First-principles data

Ga6P5As (10-10) (P31m), 5.8-Å-thick slab by SOGGA (remark: doubtful: it includes the strain energy of another functional's geometry) => surface energy 0.83 J/m2